PBE0-D3(BJ)//ωB97X-D3(BJ) run on O₂CH⁻ formation via Li atom loss upon electron attachment to gas-phase Li(O₂CH) (remark: not checked against measurements) finished: reaction threshold energy from thermochemistry at 0 K = 1.72 eV
PBE0-D3(BJ)//ωB97X-D3(BJ) run on dissociative attachment process e + RhOCl₂ → Cl + RhOCl⁻ in the gas phase (remark: not checked against measurements) finished: reaction threshold energy from thermochemistry at 0 K = -0.04 eV
PBE0-D3(BJ)//ωB97X-D3(BJ) run on dissociative electron ionisation of an isolated BH₃(AsH₃) molecule into BH₃⁺, neutral AsH₃ and 2 outgoing electrons (remark: not checked against measurements) finished: reaction threshold energy from thermochemistry at 0 K = 12.57 eV
ωB97M-V//ωB97X-D3(BJ) run on gas-phase ion-pair formation e⁻ + Ru(CO)4(NCMe) → Ru(CO)3(NCMe)⁻ + CO⁺ + e⁻, NCMe: acetonitrile (remark: not checked against measurements; far from the other functionals) finished: reaction threshold energy from thermochemistry at 0 K = 14.78 eV
r2SCAN-D4//ωB97X-D3(BJ) run on gas-phase ion-pair dissociation e⁻ + RuH(CO)₂ → Ru(CO)₂⁺ + H⁻ + e⁻ (remark: not checked against measurements) finished: reaction threshold energy from thermochemistry at 0 K = 9.58 eV
PBE0-D3(BJ)//ωB97X-D3(BJ) run on gas-phase dissociative ionization e⁻ + HfEtCl3 → HfEtCl2 + Cl⁺ + 2 e⁻ (remark: not checked against measurements) finished: reaction threshold energy from thermochemistry at 0 K = 18.37 eV
B2GP-PLYP-D3(BJ)//ωB97X-D3(BJ) run on gas-phase dissociative electron attachment e⁻ + MoPhF5 → MoF5⁻ + Ph (remark: not checked against measurements) finished: reaction threshold energy from thermochemistry at 0 K = -1.59 eV
B2GP-PLYP-D3(BJ)//ωB97X-D3(BJ) run on appearance of H⁺ from gaseous SnH₃(OH) under electron impact (co-products: SnH₂(OH) + 2 e⁻) (remark: not checked against measurements) finished: reaction threshold energy from thermochemistry at 0 K = 16.65 eV
B2GP-PLYP-D3(BJ)//ωB97X-D3(BJ) run on gas-phase ion-pair dissociation e⁻ + SbBr₃ → SbBr₂⁺ + Br⁻ + e⁻ (remark: not checked against measurements) finished: reaction threshold energy from thermochemistry at 0 K = 7.56 eV
B2GP-PLYP-D3(BJ)//ωB97X-D3(BJ) run on dissociative attachment process e + SnOCl → Cl⁻ + SnO in the gas phase (remark: not checked against measurements) finished: reaction threshold energy from thermochemistry at 0 K = -1.87 eV
PBE0-D3(BJ)//ωB97X-D3(BJ) run on gas-phase ion-pair formation e⁻ + SeMe(SH) → Se(SH)⁻ + CH3⁺ + e⁻ (remark: not checked against measurements) finished: reaction threshold energy from thermochemistry at 0 K = 10.47 eV
CCSD(T)//ωB97X-D3(BJ) run on appearance of H⁺ from gaseous BH₃ under electron impact (co-products: BH₂ + 2 e⁻) (remark: not checked against measurements) finished: reaction threshold energy from thermochemistry at 0 K = 18.08 eV